| Compound | Symmetry | Case | Method | Remark | Result |
|---|---|---|---|---|---|
| Au2GeS2Se2Sr | P21212, #18 | P21212 ordered phase, 54% dissimilar pairs | SevenNet-0 (machine-learned potential) | - | Hill shear modulus 5.85 GPa; Young's modulus E in the Hill approximation 15.41 GPa; maximum phonon frequency at Γ (simulation cell) 296.9 1/cm; Poisson's ratio (Voigt–Reuss–Hill average) 0.318; polycrystalline longitudinal elastic wave velocity vl 1.910 km/s; speed of sound (shear waves, polycrystal) 0.986 km/s |
| Ni3V4 | P6/mmm, #191 | - | MACE-MPA-0 (machine-learned potential) | - | Hill shear modulus 83.64 GPa; Young's modulus E in the Hill approximation 215.8 GPa; elastic stiffness coefficient c11 313.0 GPa; elastic stiffness coefficient c12 122.2 GPa; elastic stiffness coefficient c13 96.86 GPa; elastic stiffness coefficient c33 289.1 GPa |
| Hg2SSe3Zn2 | R3m, #160 | - | Stillinger-Weber (force field) | - | Hill shear modulus 25.30 GPa; Young's modulus E in the Hill approximation 67.22 GPa; elastic stiffness coefficient c11 101.1 GPa; elastic stiffness coefficient c12 48.71 GPa; elastic stiffness coefficient c13 45.23 GPa; elastic stiffness coefficient c33 108.5 GPa |
| Pt4Sb4Zr3 | I-42m, #121 | - | PET-OMat-S (machine-learned potential) | - | Hill shear modulus 53.58 GPa; Young's modulus E in the Hill approximation 139.3 GPa; elastic stiffness coefficient c11 172.4 GPa; elastic stiffness coefficient c12 82.32 GPa; elastic stiffness coefficient c13 92.22 GPa; elastic stiffness coefficient c33 168.0 GPa |
| Pb2IrBiO6 | R-3 | - | MACE-MPA-0 (machine-learned potential) | - | Hill shear modulus 34.04 GPa; Young's modulus E in the Hill approximation 90.65 GPa; Poisson's ratio (Voigt–Reuss–Hill average) 0.332; polycrystalline longitudinal elastic wave velocity vl 3.661 km/s; speed of sound (shear waves, polycrystal) 1.837 km/s; elastic-constant Debye temperature TD 248.7 K |
| gillespite-type CrO10Si4Sr | - | - | hybrid DFT (HSE06) | - | Hill shear modulus 37.80 GPa; Young's modulus E in the Hill approximation 100.1 GPa; elastic stiffness coefficient c11 202.2 GPa; elastic stiffness coefficient c12 86.43 GPa; elastic stiffness coefficient c13 57.55 GPa; elastic stiffness coefficient c33 106.5 GPa |
| InN2Sc | P-3m1, #164 | - | r2SCAN+rVV10 | - | Hill shear modulus 64.30 GPa; Young's modulus E in the Hill approximation 170.4 GPa; elastic stiffness coefficient c11 230.2 GPa; elastic stiffness coefficient c12 159.9 GPa; elastic stiffness coefficient c13 107.2 GPa |
| Rb3CoH6 | Fm-3m | - | AM05 | - | Hill shear modulus 15.68 GPa; Young's modulus E in the Hill approximation 38.79 GPa; elastic stiffness coefficient c11 47.97 GPa; elastic stiffness coefficient c12 12.81 GPa; elastic stiffness coefficient c44 14.53 GPa |
| Co4N12OP6 | I-43m, #217 | - | PET-OMat-S (machine-learned potential) | not the ground state | Hill shear modulus 76.38 GPa; Young's modulus E in the Hill approximation 196.0 GPa; elastic stiffness coefficient c11 231.5 GPa; elastic stiffness coefficient c12 110.5 GPa; elastic stiffness coefficient c44 89.24 GPa; Poisson's ratio (Voigt–Reuss–Hill average) 0.283 |
| Ba3Bi4Sc2 | C2/m, #12 | - | PET-MAD-S 1.6+D3(BJ) (machine-learned potential) | - | Hill shear modulus 15.35 GPa; Young's modulus E in the Hill approximation 37.76 GPa; Poisson's ratio (Voigt–Reuss–Hill average) 0.230; polycrystalline longitudinal elastic wave velocity vl 2.628 km/s; speed of sound (shear waves, polycrystal) 1.556 km/s; elastic-constant Debye temperature TD 151.4 K |
| Ag5Ta | P4/mmm, #123 | - | SevenNet-l3i5 (machine-learned potential) | - | Hill shear modulus 23.46 GPa; Young's modulus E in the Hill approximation 65.85 GPa; elastic stiffness coefficient c11 155.5 GPa; elastic stiffness coefficient c12 85.84 GPa; elastic stiffness coefficient c13 101.7 GPa; elastic stiffness coefficient c33 134.1 GPa |
| AgSbSr2 | Fm-3m, #225 | - | PET-OMat-S (machine-learned potential) | - | Hill shear modulus 20.32 GPa; Young's modulus E in the Hill approximation 50.39 GPa; elastic stiffness coefficient c11 65.16 GPa; elastic stiffness coefficient c12 15.91 GPa; elastic stiffness coefficient c44 17.86 GPa; Poisson's ratio (Voigt–Reuss–Hill average) 0.240 |
| Au6Co2Ni | Fmmm, #69 | - | PET-OMat-S (machine-learned potential) | - | Hill shear modulus 29.79 GPa; Young's modulus E in the Hill approximation 83.38 GPa; Poisson's ratio (Voigt–Reuss–Hill average) 0.399; polycrystalline longitudinal elastic wave velocity vl 3.338 km/s; speed of sound (shear waves, polycrystal) 1.367 km/s; elastic-constant Debye temperature TD 183.9 K |
| WPd3 | P4/mmm | - | MACE-MPA-0 (machine-learned potential) | - | Hill shear modulus 83.67 GPa; Young's modulus E in the Hill approximation 220.7 GPa; elastic stiffness coefficient c11 356.8 GPa; elastic stiffness coefficient c12 119.2 GPa; elastic stiffness coefficient c13 149.2 GPa; elastic stiffness coefficient c33 282.6 GPa |
| MgSeTeZn | Pmm2, #25 | - | SevenNet-l3i5 (machine-learned potential) | - | Hill shear modulus 17.59 GPa; Young's modulus E in the Hill approximation 46.53 GPa; Poisson's ratio (Voigt–Reuss–Hill average) 0.323; polycrystalline longitudinal elastic wave velocity vl 3.949 km/s; speed of sound (shear waves, polycrystal) 2.021 km/s; elastic-constant Debye temperature TD 220.5 K |
| AlMnNi5 | P4/mmm, #123 | - | DFT (r2SCAN) | not the ground state; doubtful | Hill shear modulus 52.40 GPa; Young's modulus E in the Hill approximation 141.2 GPa; elastic stiffness coefficient c11 274.1 GPa; elastic stiffness coefficient c12 64.67 GPa; elastic stiffness coefficient c13 138.6 GPa; elastic stiffness coefficient c33 167.8 GPa |
| AlCu6Zr | P4/mmm, #123 | fixed ZrPt6Al cell | MACE-MPA-0 (machine-learned potential) | - | Hill shear modulus 20.17 GPa; Young's modulus E in the Hill approximation 54.33 GPa; elastic stiffness coefficient c11 80.76 GPa; elastic stiffness coefficient c12 51.30 GPa; elastic stiffness coefficient c13 49.26 GPa; elastic stiffness coefficient c33 72.28 GPa |
| Ru5NiCu4 | P3m1 | - | SevenNet-0 (machine-learned potential) | - | Hill shear modulus 27.27 GPa; Young's modulus E in the Hill approximation 77.89 GPa; elastic stiffness coefficient c11 205.2 GPa; elastic stiffness coefficient c12 176.2 GPa; elastic stiffness coefficient c13 143.1 GPa; elastic stiffness coefficient c33 295.2 GPa |
| AgPd2Sb | P4/mmm, #123 | - | PET-OMat-S (machine-learned potential) | doubtful: it relaxed to a cell whose proportions differ from the given one's by over 8% | Hill shear modulus 23.39 GPa; Young's modulus E in the Hill approximation 65.78 GPa; elastic stiffness coefficient c11 162.9 GPa; elastic stiffness coefficient c12 75.36 GPa; elastic stiffness coefficient c13 110.2 GPa; elastic stiffness coefficient c33 137.8 GPa |
| Pb4SeTe4Zn | Cm, #8 | - | DFT (r2SCAN) | - | Hill shear modulus 12.57 GPa; Young's modulus E in the Hill approximation 31.17 GPa; Poisson's ratio (Voigt–Reuss–Hill average) 0.240; polycrystalline longitudinal elastic wave velocity vl 2.254 km/s; speed of sound (shear waves, polycrystal) 1.318 km/s |
| Ag2Cs3KSb2 | Pm, #6 | - | PET-MAD-S 1.6+D3(BJ) (machine-learned potential) | - | Hill shear modulus 7.85 GPa; Young's modulus E in the Hill approximation 20.34 GPa; Poisson's ratio (Voigt–Reuss–Hill average) 0.296; polycrystalline longitudinal elastic wave velocity vl 2.374 km/s; speed of sound (shear waves, polycrystal) 1.277 km/s; elastic-constant Debye temperature TD 125.5 K |
| Ag3Sc3Te8V | R-3m, #166 | - | PET-OMat-S (machine-learned potential) | - | Hill shear modulus 10.28 GPa; Young's modulus E in the Hill approximation 28.58 GPa; elastic stiffness coefficient c11 63.43 GPa; elastic stiffness coefficient c12 29.17 GPa; elastic stiffness coefficient c13 37.14 GPa; elastic stiffness coefficient c33 57.95 GPa |
| Cd3Hg5S4Se4 | P3m1, #156 | - | Stillinger-Weber (force field) | - | Hill shear modulus 26.04 GPa; Young's modulus E in the Hill approximation 68.08 GPa; elastic stiffness coefficient c11 96.26 GPa; elastic stiffness coefficient c12 42.57 GPa; elastic stiffness coefficient c13 38.17 GPa; elastic stiffness coefficient c33 99.63 GPa |
| Pt7Ti | P-6m2, #187 | - | EAM (force field) | - | Hill shear modulus 54.64 GPa; Young's modulus E in the Hill approximation 152.6 GPa; elastic stiffness coefficient c11 350.7 GPa; elastic stiffness coefficient c12 224.6 GPa; elastic stiffness coefficient c13 181.6 GPa; elastic stiffness coefficient c33 340.2 GPa |